DFT results

r2SCAN+rVV10 predicts that Ti₂Te₃ (R-3c, rhombohedral) has an electric field gradient Vzz at Ti of -2.42 ×10²¹ V/m², an asymmetry parameter of the electric field gradient at Ti of 0.00, a Ti NQCC (absolute value) of 14.5 MHz, a highest NQR transition frequency for Ti of 3.10 MHz, an electric field gradient Vzz at Te of -4.40 ×10²¹ V/m² and an asymmetry parameter of the electric field gradient at Te of 0.07.
r²SCAN gives RhSc₃O (I4/mcm, tetragonal) an electric field gradient Vzz at Rh of 4.30 ×10²¹ V/m², an asymmetry parameter of the electric field gradient at Rh of 0.00, an electric field gradient Vzz at O of -0.22 ×10²¹ V/m², an asymmetry parameter of the electric field gradient at O of 0.00, an O NQCC (absolute value) of 0.139 MHz and a highest NQR transition frequency for O of 0.042 MHz.
r²SCAN predicts that PdRh₂Y₂ (P4/mbm, tetragonal) has an electric field gradient Vzz at Y of -7.58 ×10²¹ V/m², an asymmetry parameter of the electric field gradient at Y of 0.24, an electric field gradient Vzz at Rh of 11.0 ×10²¹ V/m², an asymmetry parameter of the electric field gradient at Rh of 0.53, an electric field gradient Vzz at Pd of 8.42 ×10²¹ V/m² and an asymmetry parameter of the electric field gradient at Pd of 0.00.
r²SCAN predicts that AuCa₂N (R-3m, rhombohedral) has an electric field gradient Vzz at Ca of 1.63 ×10²¹ V/m², an asymmetry parameter of the electric field gradient at Ca of 0.00, a Ca NQCC (absolute value) of 1.60 MHz, a highest NQR transition frequency for Ca of 0.344 MHz, an electric field gradient Vzz at N of 1.58 ×10²¹ V/m² and an asymmetry parameter of the electric field gradient at N of 0.00.
r2SCAN+rVV10 gives AuGeSb (C2, monoclinic) an electric field gradient Vzz at Ge of 6.52 ×10²¹ V/m², an asymmetry parameter of the electric field gradient at Ge of 0.23, a Ge NQCC (absolute value) of 30.9 MHz, a highest NQR transition frequency for Ge of 5.13 MHz, an electric field gradient Vzz at Sb of 11.4 ×10²¹ V/m² and an asymmetry parameter of the electric field gradient at Sb of 0.32.
r²SCAN gives TbCoGe (Pnma) an electric field gradient Vzz at Co of 4.69 ×10²¹ V/m², an asymmetry parameter of the electric field gradient at Co of 0.64, a Co NQCC (absolute value) of 47.6 MHz, a highest NQR transition frequency for Co of 9.77 MHz, an electric field gradient Vzz at Ge of -2.93 ×10²¹ V/m² and an asymmetry parameter of the electric field gradient at Ge of 0.85.
r²SCAN predicts that HfOS (P2₁3, cubic) has an electric field gradient Vzz at Hf of 15.0 ×10²¹ V/m², an asymmetry parameter of the electric field gradient at Hf of 0.00, a Hf NQCC (absolute value) of 1221 MHz, a highest NQR transition frequency for Hf of 262 MHz, an electric field gradient Vzz at O of -2.58 ×10²¹ V/m² and an asymmetry parameter of the electric field gradient at O of 0.00.
r²SCAN predicts that ZnPtZr (Pnma, orthorhombic) has an electric field gradient Vzz at Zr of 4.74 ×10²¹ V/m², an asymmetry parameter of the electric field gradient at Zr of 0.02, a Zr NQCC (absolute value) of 20.2 MHz, a highest NQR transition frequency for Zr of 6.05 MHz, an electric field gradient Vzz at Zn of 3.30 ×10²¹ V/m² and an asymmetry parameter of the electric field gradient at Zn of 0.77.
r²SCAN predicts that Ti3Pd4Al2 (C2/m) has an electric field gradient Vzz at Al of -1.35 ×10²¹ V/m², an asymmetry parameter of the electric field gradient at Al of 0.01, an Al NQCC (absolute value) of 4.79 MHz and a highest NQR transition frequency for Al of 1.44 MHz.
r2SCAN+U predicts that Pd₃CoO₆ (Cmmm, orthorhombic) has an electric field gradient Vzz at Co of 8.87 ×10²¹ V/m², an asymmetry parameter of the electric field gradient at Co of 0.06, a Co NQCC (absolute value) of 90.1 MHz and a highest NQR transition frequency for Co of 19.3 MHz.
r²SCAN predicts that Pt₄YLa₂Ge₃ (P-4m2, tetragonal) has an electric field gradient Vzz at La of 5.61 ×10²¹ V/m², an asymmetry parameter of the electric field gradient at La of 0.14, a La NQCC (absolute value) of 28.0 MHz, a highest NQR transition frequency for La of 5.98 MHz, an electric field gradient Vzz at Y of 7.57 ×10²¹ V/m² and an asymmetry parameter of the electric field gradient at Y of 0.00.
r²SCAN predicts that Al₂ZnCu₅ (I4/mmm, tetragonal) has an electric field gradient Vzz at Zn of 0.76 ×10²¹ V/m², an asymmetry parameter of the electric field gradient at Zn of 0.00, a Zn NQCC (absolute value) of 2.25 MHz, a highest NQR transition frequency for Zn of 0.676 MHz, an electric field gradient Vzz at Al of -0.43 ×10²¹ V/m² and an asymmetry parameter of the electric field gradient at Al of 0.00.
r²SCAN gives Zr5In3Ga (P63/mcm) an electric field gradient Vzz at In of -7.78 ×10²¹ V/m², an asymmetry parameter of the electric field gradient at In of 0.40, an In NQCC (absolute value) of 145 MHz, a highest NQR transition frequency for In of 23.9 MHz, an electric field gradient Vzz at Ga of 3.97 ×10²¹ V/m² and an asymmetry parameter of the electric field gradient at Ga of 0.00.
r²SCAN gives YPd4In2Al (R-3m) an electric field gradient Vzz at Y of -2.83 ×10²¹ V/m², an asymmetry parameter of the electric field gradient at Y of 0.00, an electric field gradient Vzz at In of 6.20 ×10²¹ V/m², an asymmetry parameter of the electric field gradient at In of 0.00, an In NQCC (absolute value) of 116 MHz and a highest NQR transition frequency for In of 19.3 MHz.
r2SCAN+rVV10 predicts that Sr₂BaAs₆ (Cmmm, orthorhombic) has an electric field gradient Vzz at Ba of 5.76 ×10²¹ V/m², an asymmetry parameter of the electric field gradient at Ba of 0.28, a Ba NQCC (absolute value) of 32.9 MHz, a highest NQR transition frequency for Ba of 16.6 MHz, an electric field gradient Vzz at Sr of 3.34 ×10²¹ V/m² and an asymmetry parameter of the electric field gradient at Sr of 0.38.
r²SCAN predicts that Rh₃Y₂La₂ (I2₁3, cubic) has an electric field gradient Vzz at Rh of 11.3 ×10²¹ V/m² and an asymmetry parameter of the electric field gradient at Rh of 0.80.
r2SCAN+U+rVV10 predicts that InMnTlI₄ (P2₁/m, monoclinic) has an electric field gradient Vzz at In of -1.95 ×10²¹ V/m², an asymmetry parameter of the electric field gradient at In of 0.53, an In NQCC (absolute value) of 36.4 MHz and a highest NQR transition frequency for In of 5.93 MHz.
r2SCAN+rVV10 predicts that C₈H₁₄ClNO (P2₁, monoclinic) has an electric field gradient Vzz at O of -14.2 ×10²¹ V/m², an asymmetry parameter of the electric field gradient at O of 0.76, an O NQCC (absolute value) of 8.79 MHz, a highest NQR transition frequency for O of 2.42 MHz, an electric field gradient Vzz at N of 2.59 ×10²¹ V/m² and an asymmetry parameter of the electric field gradient at N of 0.49.
r²SCAN predicts that IrErSi (Pnma, orthorhombic) has an electric field gradient Vzz at Si of 1.84 ×10²¹ V/m² and an asymmetry parameter of the electric field gradient at Si of 0.12.
r2SCAN+U+rVV10 gives FeTe₃O₇Cl (P2₁/c, monoclinic) an electric field gradient Vzz at Fe of -3.21 ×10²¹ V/m², an asymmetry parameter of the electric field gradient at Fe of 0.67, an electric field gradient Vzz at Cl of 2.11 ×10²¹ V/m², an asymmetry parameter of the electric field gradient at Cl of 0.86, a Cl NQCC (absolute value) of 4.17 MHz and a highest NQR transition frequency for Cl of 2.33 MHz.
r²SCAN gives Rh2CuSn2 (Pmma) an electric field gradient Vzz at Cu of 5.00 ×10²¹ V/m², an asymmetry parameter of the electric field gradient at Cu of 0.00, a Cu NQCC (absolute value) of 26.6 MHz and a highest NQR transition frequency for Cu of 13.3 MHz.
r²SCAN predicts that In₂Pd₃RhLa₂ (P3m1, trigonal) has an electric field gradient Vzz at Rh of 3.10 ×10²¹ V/m² and an asymmetry parameter of the electric field gradient at Rh of 0.00.
r²SCAN predicts that K2Ag2GeS4 (Fddd) has an electric field gradient Vzz at Ge of -0.97 ×10²¹ V/m², an asymmetry parameter of the electric field gradient at Ge of 0.48, a Ge NQCC (absolute value) of 4.61 MHz, a highest NQR transition frequency for Ge of 0.754 MHz, an electric field gradient Vzz at S of 12.9 ×10²¹ V/m² and an asymmetry parameter of the electric field gradient at S of 0.78.
r2SCAN+rVV10 predicts that ScKP₂S₆ (Fdd2, orthorhombic) has an electric field gradient Vzz at K of -0.95 ×10²¹ V/m², an asymmetry parameter of the electric field gradient at K of 0.20, a K NQCC (absolute value) of 1.39 MHz, a highest NQR transition frequency for K of 0.700 MHz, an electric field gradient Vzz at Sc of -0.94 ×10²¹ V/m² and an asymmetry parameter of the electric field gradient at Sc of 0.96.
r²SCAN gives ZrNbW (Imma) an electric field gradient Vzz at Zr of 1.21 ×10²¹ V/m², an asymmetry parameter of the electric field gradient at Zr of 0.60, a Zr NQCC (absolute value) of 5.13 MHz, a highest NQR transition frequency for Zr of 1.45 MHz, an electric field gradient Vzz at Nb of 3.85 ×10²¹ V/m² and an asymmetry parameter of the electric field gradient at Nb of 0.63.
r²SCAN predicts that AuMg₄Ge (P4/mmm, tetragonal) has an electric field gradient Vzz at Mg of -0.10 ×10²¹ V/m², an asymmetry parameter of the electric field gradient at Mg of 0.66, a Mg NQCC (absolute value) of 0.497 MHz, a highest NQR transition frequency for Mg of 0.139 MHz, an electric field gradient Vzz at Ge of 2.51 ×10²¹ V/m² and an asymmetry parameter of the electric field gradient at Ge of 0.00.
r²SCAN gives KNaEuNbO5 (P4/nmm) an electric field gradient Vzz at K of 2.08 ×10²¹ V/m², an asymmetry parameter of the electric field gradient at K of 0.00, a K NQCC (absolute value) of 3.03 MHz, a highest NQR transition frequency for K of 1.51 MHz, an electric field gradient Vzz at Na of 0.77 ×10²¹ V/m² and an asymmetry parameter of the electric field gradient at Na of 0.00.
r²SCAN gives Ti₄GeC₃ MAX phase an electric field gradient Vzz at Ge of -21.1 ×10²¹ V/m², an asymmetry parameter of the electric field gradient at Ge of 0.00, a Ge NQCC (absolute value) of 100 MHz and a highest NQR transition frequency for Ge of 16.7 MHz.
r²SCAN gives Ba₃In₂P₄O₁₆ (P2₁/c, monoclinic) an electric field gradient Vzz at In of -2.70 ×10²¹ V/m², an asymmetry parameter of the electric field gradient at In of 0.75, an In NQCC (absolute value) of 50.4 MHz and a highest NQR transition frequency for In of 8.01 MHz.
r2SCAN+rVV10 predicts that Ca4Bi2O (I4/mmm) has an electric field gradient Vzz at Bi of -5.36 ×10²¹ V/m², an asymmetry parameter of the electric field gradient at Bi of 0.00, a Bi NQCC (absolute value) of 54.7 MHz, a highest NQR transition frequency for Bi of 9.12 MHz, an electric field gradient Vzz at O of 2.98 ×10²¹ V/m² and an asymmetry parameter of the electric field gradient at O of 0.00.
r2SCAN+U+rVV10 predicts that VTl₂Cl₅F (I4mm, tetragonal) has an electric field gradient Vzz at F of 4.51 ×10²¹ V/m² and an asymmetry parameter of the electric field gradient at F of 0.00.
r2SCAN+U+rVV10 predicts that MnTl₂CsBr₆ (P2₁/c, monoclinic) has an electric field gradient Vzz at Mn of -1.53 ×10²¹ V/m², an asymmetry parameter of the electric field gradient at Mn of 0.37, a Mn NQCC (absolute value) of 12.2 MHz and a highest NQR transition frequency for Mn of 3.57 MHz.